compound, symmetry, system, functional, remark, surface energy [J/m2]
(11-20) Cd2MgSTe2 surface, "P3m1, No. 156", 11.0 Å slab, HSEsol, doubtful: it includes the strain energy of another functional's geometry, 0.3
TiTaMo4, Cmmm, "(010) surface, 19.1 Å film", DFT (PBEsol), -, 4.1
(100) ordered GaP0.5As0.5 surface, "Pca2_1, No. 29", 10.2 Å slab, PET-OMat-S (machine-learned potential), -, 0.5
(110) V2Ga2O7 surface, "C2/m, No. 12", 14.6 Å slab, DFT (r2SCAN), -, 0.8
(010) HgCuSI surface, "Pna2_1, No. 33", 8.3 Å slab, DFT (r2SCAN), doubtful: the cell's symmetry or starting geometry may have kept it from a lower structure, 0.3
(010) Bi2ZnF8 surface, "C2/m, No. 12", 7.3 Å slab, DFT (r2SCAN), -, 0.4
(010) Cs2SiH2F4 surface, "C2/m, No. 12", 11.8 Å slab, r²SCAN-L, doubtful: it includes the strain energy of another functional's geometry, 0.4
(100) RhRu3 surface, "Imm2, No. 44", 8.1 Å slab, MACE-MPA-0 (machine-learned potential), -, 3.0